Calculated properties

With LAK, we obtain for a (110)-oriented monoclinic ordered Ge0.4Si0.6 surface [No. 15] (hydrogen-terminated film, 9.4 Å thick) (remark: doubtful: it includes the strain energy of another functional's geometry) a surface formation energy with respect to the bulk and H2 molecules of 0.194 J m⁻².
With DFT-HSE06, we obtain for monoclinic Ti4Ge2SnPb [No. 10] (remark: doubtful: the cells may differ in a second way, such as a distortion that only some of them made, so their differences needn't come from the stated change) a density of states within about 0.4 eV of the Fermi energy of 0.388 states/eV per atom.
Calculations on monoclinic CdCuCsSeS [No. 12] with DFT-PBEsol (remark: doubtful) yield a hole conductivity effective mass (directional harmonic mean) of 1.148 mₑ.
With r²SCAN+D3(BJ), we obtain for monoclinic MoNbS4 [No. 8] a cell volume per atom of 18.4 Å³ per atom.
Calculations on substitutional Hf on the vanadium site in orthorhombic VAg3Se4 [No. 31] (sublattice concentration 1/4) with DFT-r2SCAN yield a calculated largest energy gap near the Fermi level of 0.627 eV and a calculated highest occupied to lowest unoccupied eigenvalue gap of 0.000 eV.
Calculations on a (11-20)-oriented rhombohedral NiSrH6 surface [No. 166] (7.0 Å thick film) with HSEsol+SOC (remark: doubtful: it includes the strain energy of another functional's geometry) yield a surface formation energy of 0.67 J m⁻².
Calculations on tetragonal Mo2YLaO8 [No. 119] with MACE-MPA-0 (machine-learned potential) yield a Hill-averaged shear modulus G_H of 25.01 GPa, an aggregate Young's modulus Y (VRH) of 69.67 GPa, a max. Γ phonon freq. (computed cell) of 787.8 1/cm, a polycrystalline Poisson's ratio ν (Hill average) of 0.393, a longitudinal sound velocity v_l (polycrystalline) of 5.457 km/s and a v_t (polycrystal) of 2.292 km/s.
Calculations on substitutional Mo on the Al site in monoclinic AlWO4 [No. 12] (sublattice concentration 1/8) with r²SCAN+D3(BJ) yield a M_tot per cell of 3 Bohr magnetons and a maximum spin magnetic moment on a single atom of 1.664 Bohr magnetons.
With HISS, we obtain for a neutral Sb vacancy in a sheet of TiSbSe4 (36-atom cell) a density of states within about 0.4 eV of the Fermi energy of 0.126 states/eV per atom.
With DFT-HSE06, we obtain for a (100)-oriented monoclinic MgLiKO2 surface [No. 12] (9.3 Å thick film) a mean nearest-neighbour (NN) spacing of 2.071 Å, a slab thickness d between the centres of the outermost atoms of 8.221 Å and a minimum atomic pair distance r_min of 1.820 Å.
With MS2, we obtain for TiNbZn4 [F-43m] a density of states within about 0.4 eV of the Fermi energy of 0.966 states/eV per atom.
Calculations on tetragonal AlIr2Ti [No. 139] with DFT-HSE06 yield a density of states within about 0.4 eV of the Fermi energy of 0.183 states/eV per atom.
Calculations on trigonal Fe2RuCa2BaO9 [No. 156] with DFT-PBEsol (remark: doubtful: the cell and its end members may not have kept one structure) yield an enthalpy of mixing ΔH_mix from the P-3m1 end members Ba3RuFe2O9 and Ca3RuFe2O9 of 7.955 meV atom⁻¹.
With DFT-r2SCAN, we obtain for cubic ordered CoSi0.5Ge1.5 [No. 224] an enthalpy of formation of -0.10 eV atom⁻¹.
With r²SCAN+rVV10, we obtain for a neutral Zn interstitial in rhombohedral ordered ZnS0.125Se0.875 [No. 160] (48-atom simulation cell, with respect to the elemental phases) (remark: doubtful: it includes the strain energy of another functional's geometry) an E_f of 3.03 eV.
Calculations on substitutional Zr on the Ti site (site 2 of 3) in trigonal Al2WTi3C2 [No. 156] (sublattice concentration 1/12) with DFT-r2SCAN yield a density of states within about 0.4 eV of the Fermi energy of 0.371 states/eV per atom.
Calculations on Ca substituting for Sc (site 2 of 4) in Sr3Sc4O9 [R3] (1 in 8) with DFT (LDA) (remark: doubtful: it includes the strain energy of another functional's geometry) yield a substitution energy of 4.06 eV.
With DFT-PBEsol, we obtain for a (100)-oriented tetragonal MnScSi surface [No. 129] (9.4 Å thick film) a work function φ of 3.99 eV.
Calculations on trigonal Ta2N (tantalum heminitride) [No. 162] with DFT-PBEsol yield a density of states within about 0.2 eV of the Fermi energy of 0.334 states/eV per atom.
With DFT-PBEsol, we obtain for cubic ordered Mg0.5Zn0.5Pt3 [No. 225] a density of states within about 0.4 eV of the Fermi energy of 0.757 states/eV per atom, a Hill-averaged shear modulus G_H of 88.91 GPa, an aggregate Young's modulus Y (VRH) of 236.2 GPa, a max. Γ phonon freq. (computed cell) of 293.8 1/cm, an enthalpy of mixing ΔH_mix from the Pm-3m end members MgPt3 and ZnPt3 of 3.078 meV atom⁻¹ and a polycrystalline Poisson's ratio ν (Hill average) of 0.328.
With r²SCAN+D4, we obtain for a neutral vacancy on the Al sublattice (site 3 of 3) in monoclinic AlGaO3 [No. 8] (30-atom supercell) a M_tot per cell of 3 Bohr magnetons and a maximum spin magnetic moment on a single atom of 0.610 Bohr magnetons.
With DFT-HSE06, we obtain for a (100)-oriented tetragonal MoCs2OF5 surface [No. 107] (9.7 Å thick film) a calculated bandgap energy of 3.08 eV.
With DFT-r2SCAN, we obtain for Ga7NiSb8 [Fmm2] (close pair) (remark: doubtful) a defect–defect interaction energy (negative if attractive) of 0.031 eV.
Calculations on orthorhombic AuCuRb2I2Br4 [No. 69] with DFT-PBEsol yield an enthalpy of formation of -0.96 eV atom⁻¹.